{"formula": "2H-MoSe2", "case": "substitutional lanthanum on the molybdenum site (LaMo)", "xc": "r²SCAN+rVV10", "remark": "the spin is unsure", "μ_La in the PAW sphere at defect charge state q = -2 [Bohr magnetons]": 0.03}